Within r²SCAN, Pd8In2Sn (Immm) is found to have a unscreened plasma energy of free electrons of 5.53 eV, a least unscreened plasma energy over polarisations of 5.17 eV, a plasmonic quality −ε1/ε2 at 633 nm of 0.37, a sunlight absorbed by an opaque piece of 35 %, a daylight through a 10 nm film of 26 % and a width of hyperbolic range of 0.00 eV.